Formula, Space group, System, Method, Remark, Result
Sc3ZnN2, P63/mmc, -, r2SCAN, -, density of states within about 0.4 eV of the Fermi energy 0.460 states/eV per atom
AuCu2GaS4, I-42m, "As substituting for S, 1 in 16", HSE06, -, density of states within about 0.4 eV of the Fermi energy 0.405 states/eV per atom
Nb3Si2, No. 127, -, vdW-DF2, -, density of states within about 0.4 eV of the Fermi energy 0.605 states/eV per atom
TaRh2Zn, No. 139, "substitutional Hg impurity at the Zn site (Hg(Zn)), 1 in 8", HSE06, -, density of states within about 0.4 eV of the Fermi energy 0.254 states/eV per atom
B2 CoAl, Pm-3m, "Hf substituting for Al, 12.5% Hf", r2SCAN, -, density of states within about 0.4 eV of the Fermi energy 0.380 states/eV per atom; spin polarization near EF 51.98 %; maximum local spin moment 0.366 Bohr magnetons
1T-VSe2, P-3m1, "Mo substituting for V, 1 in 9", r2SCAN+D3(BJ), doubtful, density of states within about 0.4 eV of the Fermi energy 0.553 states/eV per atom; spin polarization near EF 42.08 %; net spin magnetic moment per cell 7.452 Bohr magnetons; maximum local spin moment 1.246 Bohr magnetons
ScWCr4, No. 216, "neutral Cr-on-Sc antisite defect (Cr(Sc)), 24-atom cell", r2SCAN, -, density of states within about 0.4 eV of the Fermi energy 0.728 states/eV per atom; spin polarization near EF 18.24 %; net spin magnetic moment per cell 3.69 Bohr magnetons; maximum local spin moment 3.002 Bohr magnetons
Sc2ZrNi4Si4, No. 71, -, r2SCAN+rVV10, -, density of states within about 0.4 eV of the Fermi energy 0.480 states/eV per atom